Computed values

Q: What does r²SCAN give for a (1 1 0)-oriented surface of TiV2Ir (space group F-43m) (8.5-Å-thick slab)?
A: The workfunction is 4.61 eV.

Q: What does HSE06 give for a (1 1 0)-oriented surface of Sr2MgAg (space group P4/mmm) (5.5-Å-thick slab)?
A: The workfunction is 2.42 eV.